Simulation summary

## Li2SnSiS4 (I-42m)
r2SCAN+rVV10 results
calculated band gap: 2.16 eV

## Pb₂ZrSe₄ (Pbam)
DFT-HSE06 results
calculated least direct gap: 1.39 eV
calculated band gap with spin-orbit coupling: 1.18 eV

## AlTaO₃ (C2/m), (0 0 1) surface
the study of adsorption in HSE06+D4 (starting from r2SCAN's structures) results
adsorption energy of H by HSE06+D4: -0.88 eV

## Ba₃PdBi₂ (Pnma)
G0W0 with spin-orbit coupling results
calculated band gap: 0.47 eV

## BiO₂ (bismuth tetroxide) (C2/c)
DFT-r2SCAN results
density: 9.34 g/cm³
energy above competing phases: -1 meV/atom
cohesive energy: 3.75 eV/atom

## Ti₉SnO₂₀ (C2/m)
DFT-HSE06 results
calculated band gap: 3.51 eV

## Si₂₄OSe₄₇ (P1), (0 1 1̄) surface
r2SCAN+rVV10 results
surface energy: 0.12 J/m2

## PbAl₂O₅ (Cmcm)
DFT-r2SCAN results
bulk modulus: 152 GPa